First-principles data

Al2O3 (space group Pbcn), (100) surface, 3.5 Å film
functional: HSE06
electron affinity: 2.60 eV
observed: Al2O3 (phase not stated): electron affinity = 1.92 eV

rock-salt HLi (001) surface, 10.1 Å film
functional: PBEsol+D3(BJ)
electron affinity: 1.58 eV

cubic F2Sr (111) surface (space group Fm-3m, cubic), 16.6 Å film
functional: PW91
electron affinity: 0.68 eV

wurtzite BP (11-20) surface (space group P6_3mc, hexagonal), 6.3 Å film
functional: RPBE
electron affinity: 4.21 eV

CSi3 (11-20) surface (space group P3m1, trigonal), 6.8 Å film
functional: LDA
electron affinity: 4.63 eV

HfO3Sn (space group R-3, rhombohedral), freestanding sheet, 2 layers
functional: rev-vdW-DF2
electron affinity: 2.62 eV

MgO (110) surface (space group Fm-3m, cubic), 4.5 Å film
functional: LDA
electron affinity: 3.09 eV
observed: MgO (Fm-3m): electron affinity = 1 eV

Ga5AlN6 (space group P31m), (10-10) surface, 9.5 Å film
functional: PBEsol
electron affinity: 3.94 eV

GeN2Zn (11-20) surface (space group R3m, rhombohedral), 4.8 Å film
functional: PBEsol
electron affinity: 5.11 eV

Rb4PdPtC4 (space group C2/m), (010) surface, 8.0 Å film
functional: r2SCAN
electron affinity: 1.60 eV

InGaSSe (space group R3m), sheet, 2 layers
functional: r²SCAN+D4
remark: doubtful
electron affinity: 3.88 eV

Mg2CdZnO4 (space group P4mm), (110) surface, 11.1 Å film
functional: HSE06@PBE
electron affinity: 3.64 eV

rock-salt MgS (001) surface (space group Fm-3m, cubic), 10.4 Å film
functional: LDA
electron affinity: 3.21 eV

ordered Cd0.5Zn0.5Se (11-20) surface (space group P3m1, trigonal), 4.1 Å film
functional: r²SCAN+D4
electron affinity: 3.28 eV

GaSbSe2Te (space group R3m), sheet, 1 layer
functional: PBE+D3
remark: doubtful
electron affinity: 5.26 eV

Al3As2Sb (space group P3m1), (11-20) surface, 8.3 Å film
functional: PBE
electron affinity: 4.16 eV